First-principles data

Compound & Symmetry & Case & Method & Remark & Result \\
\hline
MgIn2Se4 & I-4 & Cd on In's site & r²SCAN+rVV10, against HSE06's band edges & - & acceptor charge transition level referenced to the VBM 0.77 eV; min(E$_T$ − E$_V$, E$_C$ − E$_T$) for the deepest defect level 0.77 eV; acceptor PL peak energy 0.83 eV; classical capture barrier 0.25 eV \\
BeCu$_2$SiTe$_4$ & Pmn2$_1$ & H in an interstitial position ($\mathrm{H_{i}}$) & a hydrogen-like model (on r²SCAN+rVV10's band mass) & a hydrogen-like estimate & acceptor charge transition level referenced to the VBM 0.04 eV; min(E$_T$ − E$_V$, E$_C$ − E$_T$) for the deepest defect level 0.04 eV \\
In$_3$Dy$_4$TlSe$_8$ & R$\bar{3}$m & H in an interstitial position ($\mathrm{H_{i}}$) & a hydrogen-like model (on r²SCAN+rVV10's band mass) & a hydrogen-like estimate; 4f levels left out & acceptor charge transition level referenced to the VBM 0.00 eV; min(E$_T$ − E$_V$, E$_C$ − E$_T$) for the deepest defect level 0.00 eV \\
In$_2$SCl$_4$ & P$\bar{1}$ & Cd replacing In (CdIn) & r²SCAN+rVV10, against HSE06's band edges & - & acceptor charge transition level referenced to the VBM 1.19 eV; min(E$_T$ − E$_V$, E$_C$ − E$_T$) for the deepest defect level 1.19 eV; acceptor PL peak energy 1.46 eV; classical capture barrier 0.59 eV \\